Computed values

## Ir_3/CH₃–Si(111) (one CH₃ on each top-layer Si atom), best structure from the search, no reaction with the substrate
rev-vdW-DF2 results
remark: the same calculation in r2SCAN+rVV10 missed its lab check; may include a change of the surface itself; an atom lies within the surface; includes the cost of raising sunken adatoms to the surface; rests on an intact structure that is metastable against reacting with the surface
cluster binding energy per atom vs. separated adatoms on the surface (positive = bound): -0.45 eV
energy to remove one atom from the cluster as an isolated adatom: 0.88 eV

## supported Ru_5 cluster on bare AlN(10-10), best structure from the search, no reaction with the substrate
DFT (PBEsol) results
remark: the same calculation in r2SCAN+rVV10 missed its lab check; a larger cell may hold a lower, longer shape
cluster binding energy per atom vs. separated adatoms on the surface (positive = bound): 1.54 eV
energy to remove one atom from the cluster as an isolated adatom: 2.42 eV
formation energy per atom relative to the bulk metal: 2.23 eV
mean adsorption energy per atom relative to free atoms (positive = exothermic): 5.53 eV
reaction energy for dissociation into adsorbed fragments of 3 and 2 atoms: 3.25 eV

## a 5-atom Mo cluster on monolayer MoS2, lowest form found, unreacted with the surface
rev-vdW-DF2 results
remark: the same calculation in r2SCAN+rVV10 missed its lab check; rests on an intact structure that is metastable against reacting with the surface
cluster binding energy per atom vs. separated adatoms on the surface (positive = bound): 2.41 eV
energy to remove one atom from the cluster as an isolated adatom: 3.18 eV
formation energy per atom relative to the bulk metal: 2.65 eV
mean adsorption energy per atom relative to free atoms (positive = exothermic): 4.11 eV
reaction energy for dissociation into adsorbed fragments of 3 and 2 atoms: 4.14 eV

## 3-atom Au nanocluster on the (0001) face of 4H-SiC, with one hydrogen atom bound to each outermost silicon atom, putative ground state, reactive adsorption included
rev-vdW-DF2 results
remark: the same calculation in r2SCAN+rVV10 missed its lab check; it reacts with the surface, and a lower structure may well be missing
cluster binding energy per atom vs. separated adatoms on the surface (positive = bound): 0.98 eV
formation energy per atom relative to the bulk metal: 1.35 eV
mean adsorption energy per atom relative to free atoms (positive = exothermic): 2.02 eV

## Mn_3 on graphene, best structure from the search, no reaction with the substrate
DFT (PBEsol) results
remark: the same calculation in r2SCAN+rVV10 missed its lab check; a cluster changed between flat and heaped in this method; its magnetic state differs between methods; the flat form isn't level
cluster binding energy per atom vs. separated adatoms on the surface (positive = bound): 1.22 eV
energy to remove one atom from the cluster as an isolated adatom: 2.31 eV
mean adsorption energy per atom relative to free atoms (positive = exothermic): 1.70 eV

## a 4-atom Ni cluster on bare α-Al2O3(0001), lowest form found, unreacted with the surface
HSE06+D3(BJ)//r2SCAN+rVV10 results
remark: the same calculation in r2SCAN+rVV10 missed its lab check; the flat form isn't level
cluster binding energy per atom vs. separated adatoms on the surface (positive = bound): 0.78 eV
mean adsorption energy per atom relative to free atoms (positive = exothermic): 2.53 eV
reaction energy for dissociation into adsorbed fragments of 2 and 2 atoms: 0.90 eV

## 6-atom tungsten nucleus on clean TiN(111) (Ti-terminated), best structure from the search, no reaction with the substrate
DFT (PBEsol) results
remark: the same calculation in r2SCAN+rVV10 missed its lab check; includes a change of the slab's own moment; a larger cell may hold a lower, longer shape; the program warned about an electronic state; the slab's magnetism may be an artefact
cluster binding energy per atom vs. separated adatoms on the surface (positive = bound): 1.41 eV
energy to remove one atom from the cluster as an isolated adatom: 1.87 eV

## 4-atom Co cluster on θ-TaN(0001) with a full layer of NH in the sites of the next N, best structure from the search, no reaction with the substrate
r2SCAN+rVV10 results
remark: this method missed its lab check; a lower flat form between the capping groups may have been missed; the program warned about an electronic state; the slab's magnetism may be an artefact; a cluster changed between flat and heaped in this method; its magnetic state differs between methods; an idealized termination
cluster binding energy per atom vs. separated adatoms on the surface (positive = bound): 0.02 eV
energy to remove one atom from the cluster as an isolated adatom: -0.55 eV
mean adsorption energy per atom relative to free atoms (positive = exothermic): 2.98 eV

## 4-atom bismuth nucleus on the clean monoclinic HfO₂(-111) surface, best structure from the search, no reaction with the substrate
DFT (PBEsol) results
remark: the same calculation in r2SCAN+rVV10 missed its lab check
cluster binding energy per atom vs. separated adatoms on the surface (positive = bound): 1.55 eV
energy to remove one atom from the cluster as an isolated adatom: 2.31 eV
mean adsorption energy per atom relative to free atoms (positive = exothermic): 2.59 eV
reaction energy for dissociation into adsorbed fragments of 2 and 2 atoms: 2.13 eV

## Ir5 cluster on Cu(100), best structure from the search, no reaction with the substrate
r2SCAN+rVV10 results
remark: this method missed its lab check; a larger cell may hold a lower, longer shape
cluster binding energy per atom vs. separated adatoms on the surface (positive = bound): 1.06 eV
energy to remove one atom from the cluster as an isolated adatom: 1.15 eV
formation energy per atom relative to the bulk metal: 1.49 eV
mean adsorption energy per atom relative to free atoms (positive = exothermic): 6.09 eV

## a 3-atom Mn cluster on monolayer WSe2, lowest form found, unreacted with the surface
rev-vdW-DF2 results
remark: the same calculation in r2SCAN+rVV10 missed its lab check; the heaped form may be barely stable, or a saddle
cluster binding energy per atom vs. separated adatoms on the surface (positive = bound): 0.88 eV
energy to remove one atom from the cluster as an isolated adatom: 1.66 eV
mean adsorption energy per atom relative to free atoms (positive = exothermic): 1.33 eV

## Rh5 cluster on Ru(0001), best structure from the search, no reaction with the substrate
DFT (PBEsol) results
remark: the same calculation in r2SCAN+rVV10 missed its lab check
cluster binding energy per atom vs. separated adatoms on the surface (positive = bound): 0.49 eV
formation energy per atom relative to the bulk metal: 0.48 eV
mean adsorption energy per atom relative to free atoms (positive = exothermic): 6.20 eV
reaction energy for dissociation into adsorbed fragments of 3 and 2 atoms: 1.09 eV

## supported Al_2 cluster on bare β-phase Mo₂N(001), best structure from the search, no reaction with the substrate
RPBE results
remark: the same calculation in r2SCAN+rVV10 missed its lab check
cluster binding energy per atom vs. separated adatoms on the surface (positive = bound): 0.05 eV
energy to remove one atom from the cluster as an isolated adatom: 0.10 eV
formation energy per atom relative to the bulk metal: -0.12 eV
mean adsorption energy per atom relative to free atoms (positive = exothermic): 3.27 eV

## Mo_2/1T-PtSe₂ (monolayer), best structure from the search, no reaction with the substrate
DFT (PBEsol) results
remark: the same calculation in r2SCAN+rVV10 missed its lab check; rests on an intact structure that is metastable against reacting with the surface; the program warned about an electronic state
cluster binding energy per atom vs. separated adatoms on the surface (positive = bound): 0.89 eV
energy to remove one atom from the cluster as an isolated adatom: 1.78 eV

## supported Ni_3 cluster on bare β-phase Si₃N₄(0001), best structure from the search, no reaction with the substrate
DFT (PBEsol) results
remark: the same calculation in r2SCAN+rVV10 missed its lab check; a cluster changed between flat and heaped in this method; its magnetic state differs between methods; the surface is metastable, as it has a lower form
cluster binding energy per atom vs. separated adatoms on the surface (positive = bound): -0.08 eV
energy to remove one atom from the cluster as an isolated adatom: -0.16 eV
formation energy per atom relative to the bulk metal: 0.42 eV
mean adsorption energy per atom relative to free atoms (positive = exothermic): 5.03 eV

## a 4-atom Au cluster on W(110), lowest form found, unreacted with the surface
r2SCAN+rVV10 results
remark: this method missed its lab check; a larger cell may hold a lower, longer shape
cluster binding energy per atom vs. separated adatoms on the surface (positive = bound): 0.04 eV
energy to remove one atom from the cluster as an isolated adatom: 0.09 eV
formation energy per atom relative to the bulk metal: -0.43 eV
mean adsorption energy per atom relative to free atoms (positive = exothermic): 4.25 eV
reaction energy for dissociation into adsorbed fragments of 2 and 2 atoms: 0.07 eV